Task: estimate the RPBE result for a single Y adatom on Ni(111) (remark: the same calculation in r2SCAN+rVV10 missed its lab check on metal adatoms).
Answer: adsorption energy relative to the free atom (negative = bound) -5.074 eV

Task: estimate the PBEsol result for a single Zr adatom on bare wurtzite ZnO(10-10) (remark: the same calculation in r2SCAN+rVV10 missed its lab check on metal adatoms; the adatom is metastable, as it's lower once it enters or rearranges the surface).
Answer: adsorption energy relative to the free atom (negative = bound) -5.932 eV

Task: estimate the PBEsol result for a W monomer on Hf(0001) (remark: the same calculation in r2SCAN+rVV10 missed its lab check on metal adatoms; functionals disagree on its spin).
Answer: adsorption energy relative to the free atom (negative = bound) -6.162 eV

Task: estimate the rev-vdW-DF2 result for C/InP(110) (single adatom, bare surface) (remark: not checked against measurements; the adatom is only metastable, as it can enter the surface; the adatom is metastable, as it's lower once it enters or rearranges the surface).
Answer: adsorption energy relative to the free atom (negative = bound) -4.330 eV

Q: What does PBEsol give for a Ge monomer on Ta(100) (remark: not checked against measurements)?
A: The adsorption energy relative to the free atom (negative = bound) is -6.361 eV.

Task: estimate the PBEsol result for a N monomer on Mo(211) (remark: not checked against measurements).
Answer: adsorption energy relative to the free atom (negative = bound) -7.084 eV

Task: estimate the rev-vdW-DF2 result for an isolated Ga adatom on the clean, Ti-terminated TiN(111) surface (remark: the same calculation in r2SCAN+rVV10 missed its lab check on metal adatoms; the program warned about an electronic state).
Answer: adsorption energy relative to the free atom (negative = bound) -3.347 eV

Q: What does PBEsol give for a single Na adatom on Zn(0001) (remark: the same calculation in r2SCAN+rVV10 missed its lab check on metal adatoms)?
A: The adsorption energy relative to the free atom (negative = bound) is -1.127 eV.